DFT results

Mg15ZnSn16P32 (space group I-4) by r2SCANh → V/N 25 A^3/atom
BaCdO2 (space group Pnma) by the Wannier-Mott model (on r2SCAN's masses and permittivity) (remark: by the Wannier-Mott model) → calculated exciton binding energy included in the optical gap 0.16 eV
rhombohedral PdSnF₆ (palladium tin fluoride) (space group R3̄) by hybrid DFT (HSE06) → calculated bandgap energy 4.2 eV
hexagonal Hf₅Al₃C (hafnium aluminum carbide) (space group P6₃/mcm) by r2SCAN+rVV10 → formation energy -0.5 eV atom⁻¹
monoclinic Cd₂SeTe₂Zn (space group Cc) by hybrid DFT (HSE06) → calculated bandgap energy 1.6 eV
hexagonal BMg₂N₃Zn (space group P6₃/mmc) by DFT (r2SCAN) → V/N 12 A^3/atom
Ta2Nb2C3 (space group C2/m) by DFT (r2SCAN) → density 11.11 g/cm^3, signed distance to the hull of all other phases (positive above) 9 meV/atom, cohesive energy (E_coh) 8.04 eV atom⁻¹, N(EF) 0.36 per eV per atom
monoclinic B₂₆N₂₇Ru (space group Cm) by a learned potential, harmonic, on a structure that the potential relaxed and DFT didn't → lowest zone-center optical phonon frequency (MLIP, imaginary shown as negative) 43 cm^-1, MLIP highest zone-center phonon frequency without the non-analytical correction 1484 cm^-1, lowest cell-doubling zone-boundary phonon frequency (MLIP, imaginary modes shown as negative) 23 cm^-1, largest imaginary phonon frequency from a machine-learning potential (given as negative, 0 if none) 0 cm^-1, highest phonon wavenumber calculated with a machine-learning force field 1609 cm^-1, MLIP-predicted mean phonon wavenumber 823 cm^-1
Pd8Ga2Te (space group C2/m), (20-1) surface by PET-MAD → MLIP molecular adsorption energy of H₂ (MLIP-relaxed structures) -0.15 eV
monoclinic BaBi₂O₄ (barium bismuth oxide) (space group C2/c), (101̄)-oriented surface by DFT (r2SCAN) → E_vac − E_VBM 5.0 eV
(201)-oriented laurionite-type HIOSr surface by DFT (r2SCAN) → E_surf 0.3 J/m2
orthorhombic AgCuSe₄ (silver copper selenide) (space group P2₁2₁2₁) by rev-vdW-DF2 → density 5.96 g/cm^3, signed distance to the hull of all other phases (positive above) 93 meV/atom
K3BP2 (space group C2/c) by HSE06+D3 → calculated Eg^dir 2.63 eV, density 1.95 g/cm^3, signed distance to the hull of all other phases (positive above) -44 meV/atom [lab value: K3BP2 (monoclinic): density 1.802 g/cm³ (single crystal, X-ray density)]
orthorhombic Rb₂MnO₄ (rubidium manganese oxide) (space group Pnma) by DFT (r2SCAN) → shear modulus 15 GPa, modulus of elasticity 38 GPa
Lu2Se3 (space group Fddd) by the study of doping limits (r2SCAN, against HSE06's band edges) → n-type doping limit below the conduction band minimum -0.97 eV, p-type Fermi-level pinning energy above the valence-band maximum 0.33 eV, min(n-type doping limit below CBM, p-type doping limit above VBM) -0.97 eV
monoclinic Br₁₆Ge₅Mn₃ (space group C2/m) by hybrid DFT (HSE06) (remark: the magnetic order is undecided) → net magnetization 0.2 μB per atom